HSE06 hybrid DFT predicts that a Ge•(Si₂Ge) dangling bond near the relaxed Si₀.₅Ge₀.₅(001)/SiO₂ boundary (1.4 Å into the Si0.5Ge0.5 from interface 1, total charge +1, reaction: Ge-H → bare Ge + H in a nearby bond) (remark: one path at one site in one model; this method missed its lab check) has an E_TS (ref. neutral passivated site + h⁺ at the Si₀.₅Ge₀.₅ VBM) of 2.18 eV and an E_final (ref. neutral passivated site + h⁺ at the Si₀.₅Ge₀.₅ VBM) of 1.68 eV.